mBJ gives AlB2N3 (Imm2) a hole mass (harmonic mean over directions) of 0.805 m_e.
PBEsol gives SnMgO2 (P21/m) a hole mass (harmonic mean over directions) of 1.164 m_e.